| Crystal | Symmetry | System | Theory | Remark | Defect formation energy of dissolved Ir, chemical potentials set by bulk Ir and N2 [eV] |
|---|---|---|---|---|---|
| tungsten mononitride | No. 221 | Ir-for-N substitution | RPBE on r2SCAN geometries | not checked against measurements | 3.66 |